Computed values

H<sub>2</sub>O adsorbed on the Mo(110) surface precovered with 2.9 × 10^14 (CH<sub>3</sub>)<sub>3</sub>CN/cm², A = 1.75 nm² by rev-vdW-DF2 → nearest-neighbour O_ads–Mo_surf distance 2.37 Å, O–H bond length in the adsorbate 0.98 Å